DFT results

CrSeBr, Sb-on-Se substitution (Sb_Se) in a sheet, on 1 of 12 sublattice sites | DFT (PBEsol) (remark: doubtful) | E_vac − E_F: 5.45 eV
Sr-Mg-Y compound SrMg9Y2 (space group R-3m), neutral Sr vacancy (V_Sr), 48-atom simulation cell | DFT (PBEsol) | near-Fermi-level density of states (DOS, window half-width ≈ 0.4 eV): 0.867 states/eV per atom
Zn4S3Te (space group R3m) | r2SCAN+SOC | computed largest spacing between adjacent energy levels near the Fermi level: 0.353 eV | computed HOMO-LUMO gap: 0.353 eV
Ca-Au compound CaAu7 (space group Fm-3m), neutral antisite Ca on the Au sublattice (Ca_Au) (next to 12 Au), 32-atom simulation cell | optB88-vdW | near-Fermi-level density of states (DOS, window half-width ≈ 0.4 eV): 0.325 states/eV per atom
Ta-Ru-Cu compound Ta5Ru6Cu (space group Immm), neutral Ru vacancy (V_Ru) (14-fold site), 24-atom cell, chemical potentials of the pure elements | r2SCAN meta-GGA | defect formation energy: 1.50 eV
Sr-Zn-In compound Sr6ZnIn (space group C2/m), Hf-on-Sr substitution (Hf_Sr) (12-fold site), on 1 of 24 sublattice sites | HSE06 hybrid DFT | substitution energy E_sub: 3.22 eV
NbNO (space group C2/m) | DFT-LDA (remark: doubtful) | hole eff. mass (directional harmonic avg.): 1.220 m_e
Ga6S6TeSe2 (space group C2/m) | r2SCAN+D3(BJ) (remark: doubtful: it includes the strain energy of another functional's geometry) | mixing enthalpy with respect to R-3m Ga2S2Te and R-3m Ga2S2Se: 13.42 meV per atom
vanadium telluride (VTe4) (space group P4/nbm) | TM | near-Fermi-level density of states (DOS, window half-width ≈ 0.2 eV): 0.169 states/eV per atom | spin polarization around the Fermi energy: 24.27 % | max. atomic spin moment m_s: 1.400 μ_B
SrAg2Al2 (space group P4/nmm), (110) surface, 4.4 Å film | DFT (PBEsol) | surface energy σ: 0.96 J/m2
AlSCl, neutral Al vacancy (V_Al) in a sheet, 36-atom simulation cell | DFT (PBEsol) (remark: doubtful) | conduction band minimum below the vacuum level: 7.07 eV
Sc-Ta-Fe compound ScTa4Fe5 (space group P4/mmm), (101) surface plane, film 8.9 angstroms in thickness | HISS (remark: doubtful) | E_vac − E_F: 3.84 eV
titanium cobalt selenide (TiCo2Se3) (space group P2_1/m) | PBEsol+DMFT | largest lasting magnetic moment of any d shell in the paramagnetic regime: 1.155 μ_B | largest instantaneous d-shell magnetic moment: 1.714 μ_B
yttrium scandium nitride (Y2ScN3) (space group Immm), (010) surface plane, film 4.8 angstroms in thickness | r2SCAN meta-GGA | conduction band minimum below the vacuum level: 2.07 eV
tungsten cobalt germanide (WCoGe) (space group P-62m), (10-10) surface plane, film 5.2 angstroms in thickness | HSE06 hybrid DFT | net magnetization: 0.80 μB per atom
BiSbSeTe2 (space group P2/m) | HSE06+D3 | computed VBM–CBM gap: 0.46 eV
sodium rhodium fluoride (NaRhF6) (space group Fm-3m) | DFT (PBEsol) | E_f: -1.81 eV/atom
TaSnSSe3 (space group P3m1), I substituting for S, 1 in 4 | rev-vdW-DF2 | substitution energy E_sub: -0.06 eV
Cd3ZnTe3Se (space group Cm) | DFT (PBEsol) | average distance from Te to its 4 nearest neighbors: 2.752 Å | average distance from Se to its 4 nearest neighbors: 2.604 Å
V-Al compound V2Al3 (space group P4/m), In-on-Al substitution (In_Al) (next to 6 Al and 6 V), on 1 of 18 sublattice sites | DFT-LDA (remark: doubtful: it includes the strain energy of another functional's geometry) | substitution energy E_sub: 1.04 eV
Ba-Pt-Zn compound BaPtZn (space group P6_3/mmc) | vdW-DF3-opt1 (remark: doubtful) | near-Fermi-level density of states (DOS, window half-width ≈ 0.4 eV): 0.406 states/eV per atom
UB2O6, Be-on-B substitution (Be_B) in a sheet, on 1 of 6 sublattice sites | DFT (PBEsol) | IP: 7.92 eV
Sr3Al3Ge2SbO14 (space group P321), Ag-on-Sr substitution (Ag_Sr), on 1 of 6 sublattice sites | DFT (PBEsol) | computed largest spacing between adjacent energy levels near the Fermi level: 2.899 eV | computed HOMO-LUMO gap: 0.299 eV
Ti5V3C2N2(010) slab (space group Cm), film 10.2 angstroms in thickness | DFT-LDA | net magnetization: 0.12 μB per atom
FrLiZnPo2 (space group I-4m2), S-on-Po substitution (S_Po), on 1 of 10 sublattice sites | HSE06 hybrid DFT | cell length a: 4.584 Å | unit-cell edge length c: 16.21 Å | average nearest-neighbor distance at the 4-coordinate dopant site: 2.421 Å | per-atom volume change ΔV/V_0: -2.506 %
Sn4S5 (space group I4/m) | HISS | near-Fermi-level density of states (DOS, window half-width ≈ 0.4 eV): 0.315 states/eV per atom
Na2Fe2OSe2(100) slab (space group I4/mmm), film 4.0 angstroms in thickness | DFT (PBEsol) | mean nearest-neighbour distance: 2.306 Å | slab thickness d between the centres of the outermost atoms: 2.420 Å | minimum atomic pair distance r_min: 1.999 Å
Ti-Al compound Ti3Al7 (space group C2/m), (110) surface plane, film 7.5 angstroms in thickness | HSE06 hybrid DFT | computed VBM–CBM gap: 0.00 eV
zirconium palladium nickel arsenide (Zr3PdNi3As4) (space group Pm), neutral As vacancy (V_As) (next to 2 Ni, 2 Pd and 3 Zr), 33-atom cell, chemical potentials of the pure elements | DFT-LDA (remark: doubtful: it includes the strain energy of another functional's geometry) | defect formation energy: 3.55 eV
magnesium carbide (MgC2) (space group P4_2/mnm), Se-on-C substitution (Se_C), on 1 of 32 sublattice sites | DD-r2SCANH (remark: doubtful) | computed largest spacing between adjacent energy levels near the Fermi level: 2.320 eV
Rb-K-Cd-Sn compound RbK3Cd2Sn2 (space group Pm), neutral antisite Cd on the K sublattice (Cd_K) (site 2 of 3), 32-atom simulation cell | r2SCAN+rVV10 | computed HOMO-LUMO gap: 0.000 eV
CaCl2-type PtO2(100) slab, film 6.7 angstroms in thickness | SevenNet-l3i5 (machine-learned potential) | surface energy σ: 1.26 J/m2